First-principles data

r²SCAN run on Tl4PbTe3 (I4/mcm), +2.25% biaxial strain in the (001) plane finished: out-of-plane strain normal to (001) = -1.759 %
GGA-PBEsol run on tetragonal Sn2Zn2Ba (P4/nmm), (001) in-plane biaxial strain of -1% finished: out-of-plane strain normal to (001) = 1.419 %
GGA-PBE run on tetragonal MnCuSb (I-4m2), (001) in-plane biaxial strain of -1% finished: out-of-plane strain normal to (001) = 1.269 %
GGA-PBEsol run on tetragonal Al4PSbAs2 (I-4), (001) in-plane biaxial strain of +2.4% finished: out-of-plane strain normal to (001) = -2.541 %
GGA-PBE run on tetragonal VHf3CN3 (I4mm), (001) in-plane biaxial strain of -1% (remark: doubtful) finished: out-of-plane strain normal to (001) = 0.566 %
GGA-PBE run on tetragonal AlInP2 (P-4m2), (001) in-plane biaxial strain of +1% finished: out-of-plane strain normal to (001) = -1.045 %
GGA-PBE run on kesterite CZTSe (I-4), (001) in-plane biaxial strain of +1% finished: out-of-plane strain normal to (001) = -1.209 %
GGA-PBEsol run on tetragonal manganese nickel nitride (P-4m2), (001) in-plane biaxial strain of -2.4% finished: out-of-plane strain normal to (001) = 1.400 %
PBE+D3(BJ) run on rhombohedral BiSb3S2Te4 (R3m), (001) in-plane biaxial strain of +2.4% finished: out-of-plane strain normal to (001) = -2.755 %
LDA run on tetragonal CdZnTe2 (P-4m2), (001) in-plane biaxial strain of +1.2% finished: out-of-plane strain normal to (001) = -1.480 %
GGA-PBEsol run on rutile (titanium dioxide), (001) in-plane biaxial strain of +1.5% finished: out-of-plane strain normal to (001) = -0.904 %
GGA-PBE run on SrZrPd4Ga4 (P4mm), -1.5% biaxial strain in the (001) plane finished: out-of-plane strain normal to (001) = 2.133 %
GGA-PBEsol run on Ba2ZrTiO6 (P4mm), +1.5% biaxial strain in the (001) plane finished: out-of-plane strain normal to (001) = -1.065 %
r²SCAN run on rutile cobalt(II) fluoride, (001) in-plane biaxial strain of -3.6% finished: out-of-plane strain normal to (001) = 3.369 %
GGA-PBE run on Co5Ge2Si3 (P4/mmm), +0.5% biaxial strain in the (001) plane finished: out-of-plane strain normal to (001) = -0.618 %
GGA-PBEsol run on tetragonal TaTiBa2O6 (P4/mmm), (001) in-plane biaxial strain of -1% finished: out-of-plane strain normal to (001) = 0.661 %
GGA-PBEsol run on tetragonal AlInScN3 (I4mm), (001) in-plane biaxial strain of +0.5% finished: out-of-plane strain normal to (001) = -0.411 %
r²SCAN run on tetragonal In2KCSb (P4mm), (001) in-plane biaxial strain of +1.5% finished: out-of-plane strain normal to (001) = -1.925 %
GGA-PBEsol run on tetragonal tantalum arsenide (I4_1md), (001) in-plane biaxial strain of +0.5% finished: out-of-plane strain normal to (001) = -0.599 %
GGA-PBEsol run on stannite HgCu2SiTe4 (I-42m), (001) in-plane biaxial strain of -3.6% finished: out-of-plane strain normal to (001) = 4.556 %
r²SCAN run on tetragonal Nb3TaC2N2 (I4/mmm), (001) in-plane biaxial strain of -1% finished: out-of-plane strain normal to (001) = 0.409 %
GGA-PBEsol run on tetragonal In2PAs (P-4m2), (001) in-plane biaxial strain of +1% finished: out-of-plane strain normal to (001) = -1.115 %
GGA-PBE run on tetragonal barium iron niobate (P4/mmm), (001) in-plane biaxial strain of +3% finished: out-of-plane strain normal to (001) = -3.042 %
GGA-PBEsol run on KCuVN2 (P-4m2), -1% biaxial strain in the (001) plane finished: out-of-plane strain normal to (001) = 0.456 %
rev-vdW-DF2 run on tetragonal vanadyl molybdate (P4/n), (001) in-plane biaxial strain of -1.2% finished: out-of-plane strain normal to (001) = 0.983 %
GGA-PBE run on tetragonal Zr2Ba3S7 (I4/mmm), (001) in-plane biaxial strain of -1.6% finished: out-of-plane strain normal to (001) = 0.961 %
GGA-PBEsol run on zircon (ZrSiO4), (001) in-plane biaxial strain of -1.5% finished: out-of-plane strain normal to (001) = 1.044 %
GGA-PBEsol run on Ba2TiSnO6 (P4/mmm), -1.5% biaxial strain in the (001) plane finished: out-of-plane strain normal to (001) = 1.038 %
GGA-PBEsol run on tetragonal Hf2SrBaO6 (P4/mmm), (001) in-plane biaxial strain of -1.5% finished: out-of-plane strain normal to (001) = 0.702 %
GGA-PBE run on tetragonal CuNiRh (I4mm), (001) in-plane biaxial strain of +1% (remark: doubtful) finished: out-of-plane strain normal to (001) = -1.611 %
GGA-PBE run on tetragonal AlGaP2 (P-4m2), (001) in-plane biaxial strain of +1.5% finished: out-of-plane strain normal to (001) = -1.369 %
GGA-PBE run on tetragonal Cd2SeS (P-4m2), (001) in-plane biaxial strain of +0.75% finished: out-of-plane strain normal to (001) = -1.043 %